Computed values

mBJ gives Ag2ZnAl2S5 in Cm a theoretical band gap of 2.32 eV. rSCAN gives HfCsI3 in P63/mmc, #194 a theoretical band gap of 0.00 eV. r²SCAN+SOC gives SnLa in Cmcm, #63 (under +4.5% shear between [100] and [010]) a theoretical band gap of 0.00 eV. HSE06 hybrid DFT predicts that Al5Pt2Co2Rh in P4/mmm, #123 has a theoretical band gap of 0.00 eV. HSE06 hybrid DFT gives Mo5S2Se4Te4 in P3m1, #156 a theoretical band gap of 0.00 eV. r²SCAN+D3(BJ) predicts that vanadium disulfide in R3m, #160 (fixed TaS2 cell) has a theoretical band gap of 0.00 eV. HSEsol predicts that Hg3MgSe3Te in Amm2, #38 has a theoretical band gap of 0.30 eV. r²SCANh predicts that AgBaTeF in P4/nmm, #129 has a theoretical band gap of 2.76 eV. GW (G₀W₀@r²SCAN) gives AlIn5P5As in P3m1, #156 (fixed In5AlP5Sb cell) a theoretical band gap of 0.95 eV. HSE06 hybrid DFT gives GaIn5As3Sb3 in Pmm2, #25 (under biaxial strain of +1.5% in the (100) plane) a theoretical band gap of 0.00 eV. r2SCAN meta-GGA gives CoNiAlSi2 in Cm a theoretical band gap of 0.00 eV. HSE12s predicts that Au3Cu5Co2Fe2 in Cm, #8 (under biaxial strain of -1.5% in the (001) plane) has a theoretical band gap of 0.00 eV.